Calculated properties

Sb2S3, isolated sheet, in-plane ε_xx = ε_yy = +1%; DFT (PBE); energy relative to the unstrained cell: 0.459 meV/atom; mean in-plane stress, positive in tension: 0.472 N/m
rhombohedral CdHgZn3S5 (space group R3m, #160), ε_biax = -0.75% in the (11-20) plane; DFT (LDA); electron effective mass: 0.11 m_e
Cd3Mg3P4 (space group P-42m); DFT (PBE); electron effective mass: 0.06 m_e
GeSb2Se2Te2 (space group R3m); DFT (r2SCAN) (remark: doubtful: the gap is so narrow that the bands may be inverted); electron effective mass: 0.08 m_e
trigonal PdNi6Cu2Sn3 (space group P-3m1, #164), at a pressure of 1.5 GPa; DFT (PBE); density of states within about 0.4 eV of the Fermi level: 0.590 states/eV per atom
CdCo3O4 (space group P3m1); DFT (PBE) (remark: not the ground state); magnetic moment: 1.1 μB/atom
tetragonal GdIrSi3 (space group I4mm, #107); DFT (PBEsol); density of states within about 0.2 eV of the Fermi level: 0.314 states/eV per atom; spin polarisation near the Fermi level: -13.45 %; largest spin moment on one atom: 6.736 μB
trigonal SiC2 (space group P-3m1, #164), ε_biax = -1% in the (0001) plane; PET-OMAD-S (machine-learned potential) (remark: without LO-TO splitting); highest zone-center phonon: 1153 cm-1
Ba2ZrTiO6 (space group P4/mmm); hybrid DFT (HSE06); calculated smallest direct gap: 3.745 eV
monoclinic BiNbI8 (space group C2/m, #12); PBE+D3(BJ) (remark: doubtful: the gap is so narrow that the bands may be inverted); electron effective mass: 0.49 m_e
orthorhombic Sb2ScAlO6 (space group Pmm2, #25); rev-vdW-DF2; volume: 13 Å³/atom
La3Ir8Ag (space group R3m); DFT (PBE) (remark: doubtful: it includes the strain energy of another functional's geometry); formation energy: -0.4 eV/atom
hexagonal Ti3C2Ge (space group P6_3/mmc, #194), ε_biax = -0.8% in the (0001) plane; PET-OMAD-S (machine-learned potential); energy relative to the unstrained cell: 1.799 meV/atom; mean in-plane stress, positive in tension: -3.041 GPa
B20 RuSi; revPBE; shear modulus (Hill average): 100.1 GPa; Young's modulus (Hill average): 257.6 GPa; elastic constant C11: 288.8 GPa; elastic constant C12: 157.3 GPa; elastic constant C44: 132.7 GPa
NbWO5 (space group Amm2); DFT (PBE) (remark: doubtful); density of states within about 0.4 eV of the Fermi level: 0.364 states/eV per atom
YAl3N4 (space group Pm); DFT (PBEsol); calculated smallest direct gap: 2.983 eV